Ag2Cu2O3 (I41/amd) by r2SCAN => elastic constant (C11) 179 GPa, elastic constant (C12) 59.3 GPa, elastic constant (C13) 113 GPa, elastic constant (C33) 265 GPa, elastic constant (C44) 8.5 GPa, elastic constant (C66) 4.6 GPa